r2SCAN run on RbO3 [No. 4] finished: shear modulus = 8.9 GPa, Young's modulus = 23.0 GPa, Poisson ratio = 0.30, density = 3.15 g/cm³, hydrostatic bulk modulus = 17.5 GPa, universal anisotropy index = 0.59
r2SCAN run on BaMg2Ag2In2 [R-3m] finished: width of hyperbolic range = 0.00 eV, mean interband ε2 from 800 to 2500 nm = 33
r2SCAN run on BaUTiO6 [No. 14] finished: bulk over shear modulus = 2.40, longitudinal sound speed = 4.40 km/s, transverse sound speed = 2.28 km/s, mean sound speed = 2.55 km/s, Debye temperature = 305 K, minimum lattice thermal conductivity = 0.80 W/(m K)
r2SCAN run on Rh4Zn3Sn [No. 166] finished: permittivity at 633 nm (ε1) = 1.2, permittivity at 633 nm (ε2) = 19